Simulation summary

## TiRhCoAl (110) [P4mm], 6.4 Å slab
PBEsol results
avg. NN distance rNN: 2.470 Å
vertical distance between the film's topmost and bottommost nuclei: 4.406 Å
minimum atomic pair distance r_min: 2.358 Å